Computed values

* OH-terminated SiO2(101) (α-cristobalite, single silanols, 4.9 OH nm⁻²), etch step (*O)3SiF + HF(g) → (*O)2SiF2 + *OH (HF breaking the Si-O back bond; biaxially strained by +4%), 1.76 nm² slab model: HSE06-D3(BJ)//r²SCAN+rVV10 with a CCSD(T) cluster correction (remark: r2SCAN+rVV10 missed its lab check on barriers; a higher saddle may lie on the way) barrier height ΔE‡ above the adsorbed pre-reaction complex 1.81 eV, transition state energy E_TS referenced to the free reactants 1.08 eV, back-reaction barrier 1.31 eV
* Ge(100)-(2×1) surface with one OH and one H per dimer (all OH on the same side of the dimer row), etch step (*Ge)2(*GeH)Ge(OH) + HF(g) + HF(g) → (*Ge)2(*GeH)GeF + HF(g) + H2O(g) (HF replacing OH, with a second HF as the proton's relay), at the Ge initially bonded to O at 1.80 Å and to Ge at 2.44, 2.45 and 2.52 Å, breaking its 1.80 Å bond, 1.28 nm² cell: r²SCAN+rVV10 (remark: this method missed its lab check on barriers) barrier height ΔE‡ above the adsorbed pre-reaction complex 0.62 eV, transition state energy E_TS referenced to the free reactants -1.08 eV, reverse barrier from the adsorbed products 0.25 eV, overall activation barrier including desorption (largest uphill energy difference from any state to a later one) 1.43 eV
* (2×1) Si(100) with one fluorine atom chemisorbed on each atom of the surface dimers, etch step (*Si)2SiF2 + Cl2(g) → (*Si)SiClF2 + *SiCl (Cl2 breaking the Si-Si back bond; once the site has reacted with 1 F2), 1.18 nm² slab model: r²SCAN+rVV10 (remark: this method missed its lab check on barriers; a lower path may exist; for an etchant aimed at that atom, though a free one may go elsewhere) barrier height ΔE‡ above the adsorbed pre-reaction complex 0.57 eV, transition state energy E_TS referenced to the free reactants 0.33 eV, effective barrier (largest energy rise from an earlier to a later state along the pathway) 0.57 eV
* hydroxylated monoclinic ZrO2(-111), with 4.5 bridging OH per nm², reaction O-H* + SiH2Cl2 → O-SiH2Cl* + HCl (first ligand exchange), 1.33 nm² cell: rev-vdW-DF2//r²SCAN+rVV10 (remark: r2SCAN+rVV10 missed its lab check on barriers; a higher saddle may lie on the way; the saddle covers only part of the step) ΔE‡ (from the adsorbed state) 0.46 eV, relative energy of the transition state (zero = separated reactants) -1.04 eV, overall barrier height, largest energy difference between any state and a later, higher one, counting desorption 1.42 eV
* otherwise H-covered diamond(111), reaction H(g) + SiH3* → SiH2* + H2(g) (abstraction by a radical) at a surface C atom, a neighbouring C bears H, 0.88 nm² cell: HSE06-D3(BJ)//r²SCAN+rVV10 (remark: r2SCAN+rVV10 missed its lab check on barriers) ΔE‡ (from the adsorbed state) -0.02 eV, relative energy of the transition state (zero = separated reactants) -0.01 eV, reverse barrier from the adsorbed products 0.75 eV, overall barrier height, largest energy difference between any state and a later, higher one, counting desorption 0.06 eV
* hydroxyl-terminated β-Ga2O3(010), 5.8 terminal OH and 5.8 bridging OH per nm², reaction O-ZnCl* + H2O → O-Zn(OH)* + HCl (co-reactant's ligand exchange; following O-H* + ZnCl2 → O-ZnCl* + HCl; the grafted Zn is bonded to one O and two OH of the surface), lateral cell area of 1.37 nm²: HSE06-D3(BJ)//r²SCAN+rVV10 (remark: r2SCAN+rVV10 missed its lab check on barriers; the barrier may be largely the molecule's release from another site; the reference surface relaxed to a lower form) ΔE‡ (from the adsorbed state) 1.57 eV, relative energy of the transition state (zero = separated reactants) 0.81 eV, reverse barrier from the adsorbed products -0.01 eV, overall barrier height, largest energy difference between any state and a later, higher one, counting desorption 1.84 eV
* amorphous AlOF, ligand transfer F* + HI → I* + HF, which hands I to a top Al atom (originally bonded to 4 F and 2 O), 1.39 nm² cell: HSE06-D3(BJ)//r²SCAN+rVV10 (remark: r2SCAN+rVV10 missed its lab check on barriers; a higher saddle may lie on the way; a lower path may exist; one site of one small amorphous model; the barrier may be largely the molecule's release from another site; the starting site has a lower form) barrier height measured from the adsorbed state 1.03 eV, apparent activation barrier relative to the separated reactants 0.26 eV, reverse barrier from the adsorbed products 0.03 eV, maximum energy climb along the path through desorption, from any state to a later one 1.03 eV
* bare AlN (10-10) surface, reaction AsH3(g) → AsH2* + H* (dissociative adsorption; AsH2 goes to the Al atom and H to the N atom) at two top atoms that face each other across a trough (bare Al and bare N), lateral cell size 1.23 nm²: RPBE//r²SCAN+rVV10 (remark: r2SCAN+rVV10 missed its lab check on barriers) intrinsic activation energy (adsorbed state to transition state) 0.32 eV, transition state energy E_TS referenced to the non-interacting reactants -0.08 eV, energy barrier in the reverse direction 1.29 eV
* hydroxylated α-Al2O3(0001), with 15.3 bridging OH per nm², reaction O-H* + GeMe4 → O-GeMe3* + CH4 (first ligand exchange), 1.37 nm² cell: r²SCAN+rVV10 (remark: this method missed its lab check on barriers) intrinsic activation energy (adsorbed state to transition state) 2.49 eV, transition state energy E_TS referenced to the non-interacting reactants 2.03 eV, reverse barrier from the adsorbed products 1.55 eV, largest energy rise from any state to any later state along the reaction coordinate, including product desorption 2.49 eV
* unpassivated Cu(110) surface, reaction WCl5 → WCl4* + Cl* (dissociative adsorption), lateral cell area of 1.08 nm²: rev-vdW-DF2//r²SCAN+rVV10 (remark: r2SCAN+rVV10 missed its lab check on barriers) ΔE‡ (from the adsorbed state) 0.16 eV, relative energy of the transition state (zero = separated reactants) -2.92 eV, reverse barrier height E_b,rev 0.03 eV
* surface-chlorinated monoclinic HfO2(-111) (Cl coverage: 9.2 atoms/nm²), ligand transfer Cl* + HBr → Br* + HCl, which hands Br to a top Hf atom (originally bonded to 4 O and 3 Cl), A = 1.31 nm² per surface cell: HSE06-D3(BJ)//r²SCAN+rVV10 (remark: r2SCAN+rVV10 missed its lab check on barriers; a lower path may exist; includes the strain of a crowded layer) barrier height measured from the adsorbed state 1.49 eV, apparent activation barrier relative to the separated reactants 1.20 eV, maximum energy climb along the path through desorption, from any state to a later one 1.49 eV
* β-Si3N4(0001) with surface densities of 6.0 NH2/nm² and 6.0 NH/nm², etch step (*N)2(*NH)SiF + HF(g) + NH3(g) → (*N)(*NH)SiF2 + *NH + NH3(g) (HF breaking the Si-N back bond (to *N), with NH3 as the proton's relay), A = 1.50 nm² per surface cell: HSE06-D3(BJ)//r²SCAN+rVV10 (remark: r2SCAN+rVV10 missed its lab check on barriers; a higher saddle may lie on the way; the saddle covers only a later part of the step) barrier height measured from the adsorbed state 1.31 eV, apparent activation barrier relative to the separated reactants 0.19 eV
* amorphous HfAl2O5, reaction Hf-O + NH3 → Hf-NH2 + H-O of one molecule with one Hf-O bond, at the bond with the lowest transition state found: PBE0-D3(BJ) on r²SCAN+rVV10 geometries (remark: barely checked against measurements; a learned potential made the glass; probably about 0.2 eV too low, to judge by coupled cluster on molecules; the search is unsure in glasses with a metal; the molecule may have easier ways to react; the attacked bond doesn't fully break; a higher saddle may lie on the way) E_TS − E(lowest state of the molecule beside the bond) 0.48 eV
* H-terminated Si0.5Ge0.5(100)-(2×1) with one H per dimer atom, etch step (*Si)SiH3 → *SiH + SiH2(g) (SiH2 leaving; once the site has reacted with 2 H2), reacting Si with initial Si–H 1.48, 1.49, 1.49 Å and Si–Si 2.35 Å, 1.48 Å and 2.35 Å bonds cleaved, 1.22 nm² supercell: RPBE//r²SCAN+rVV10 (remark: r2SCAN+rVV10 missed its lab check on barriers; a lower path may exist; may include the relief of strain in an etched pit; no saddle was found; one random arrangement of the alloy) reaction barrier 2.09 eV
* bare anatase TiO2(001), etch step CH3F(g) → CH3 (on 1 O) + F (on 1 Ti), with the surface's Ti-O parted (CH3F breaking its C-F bond), 1.28 nm² cell: ωB97M-V//r²SCAN+rVV10 (remark: not checked against measurements; a higher saddle may lie on the way; the saddle covers only a later part of the step; the surface is metastable, as it has a lower form) barrier height measured from the adsorbed state 1.43 eV, apparent activation barrier relative to the separated reactants 0.67 eV
* Ta(110) with its terrace covered by 0.8 F per nm², etch step *Ta + *F → TaF(g) (the Ta is an adatom, and takes F from the terrace), A = 1.23 nm² per surface cell: RPBE//r²SCAN+rVV10 (remark: not checked against measurements; a higher saddle may lie on the way) energy barrier 0.75 eV, reverse barrier from the adsorbed products 0.85 eV